First-principles data

crystal & symmetry & case & theory & remark & result \\
\hline
TiGa$_3$ & Pm$\bar{3}$m & on the lattice of TiAl3 & r2SCAN & - & bulk elastic modulus 104 GPa \\
YbPt$_5$ & Cm & +2% biaxial strain in the (001) plane & PBEsol & - & d$_{max}$ from Pt to its first coordination shell 3.353 angstrom; lattice strain perpendicular to the (001) planes -1.770 % \\
NbSnPtTe6 & R3 & +1% biaxial strain in the (0001) plane & r²SCAN+SOC & doubtful & DOS within ~0.2 eV of E$_F$ 0.423 states/eV per atom \\
Ti$_5$Ga$_2$C$_3$ & R$\bar{3}$m & - & r2SCAN & doubtful: it includes the strain energy of another functional's geometry & enthalpy of formation -0.93 eV per atom \\
C$_2$N$_2$Te$_3$ & Pnma & at 2 GPa & HSE06 & - & computed band gap 2.16 eV \\
Zr$_2$ZnAl & P4/mmm & - & SevenNet-l3i5 (machine-learned potential) & doubtful: it relaxed to a cell whose proportions differ from the given one's by over 8% & enthalpy of formation -0.40 eV per atom \\
BaSrZn6In & P-3m1 & P-3m1 order with 100% unlike pairs & PBEsol & - & speed of sound (longitudinal, polycrystalline) 3.223 km s⁻¹; polycrystalline shear wave velocity 1.435 km s⁻¹; Debye temperature from elastic constants 174.1 K \\
Hf$_5$Tl$_2$N$_3$ & R$\bar{3}$m & - & r2SCAN & - & unit-cell edge length a 3.222 angstrom; lattice constant c 52.51 angstrom; mass per unit volume 14.18 g/cc; average nearest-neighbor distance ⟨d$_{NN}$⟩ 2.418 angstrom \\